{"formula": "Q³ α-cristobalite SiO2(101) surface (4.9 SiOH nm⁻²)", "case": "band of the O-H stretch of OH bonded to Si (one mode per cell) at the reacting site before the step O-SiMe3* + SiCl4 → O-SiCl3* + SiMe3Cl (earlier: SiMe3(NMe2) binds at O-H and loses NMe2 as HNMe2), 1.6 nm² supercell", "xc": "r2SCAN+rVV10", "remark": "such values missed their lab check in r2SCAN+rVV10", "harmonic wavenumber [cm-1]": 3783, "anharmonic wavenumber (Morse estimate) [cm-1]": 3594, "harmonic wavenumber with D in place of H [cm-1]": 2755}
{"formula": "(0001) surface of β-Si3N4 bearing 6.0 NH2 and 6.0 NH per square nanometer", "case": "band of the rock of NH2 bonded to Si (6 modes per cell) at the reacting site before the step N-H* + HfBr4 → N-HfBr3* + HBr, 1.5 nm² supercell", "xc": "rev-vdW-DF2", "remark": "such values missed their lab check in r2SCAN+rVV10", "harmonic wavenumber (intensity-weighted mean) [cm-1]": 869}